According to r2SCAN+rVV10, C<sub>22</sub>H<sub>32</sub>CoN<sub>2</sub>O<sub>10</sub> (space group P1, triclinic) has a C 2p PDOS per atom integrated over occupied states of 2.7, a barycentre of the filled part of the C 2p band referenced to the valence band edge E<sub>v</sub> of -5.55 eV, an O 2p PDOS per atom integrated over occupied states of 4.8 and a barycentre of the filled part of the O 2p band referenced to the valence band edge E<sub>v</sub> of -4.83 eV.
At the HSE06 hybrid DFT level, Br6 K1 Ru1 Tl2 (space group R-3, rhombohedral) shows a calculated lowest direct bandgap of 1.91 eV.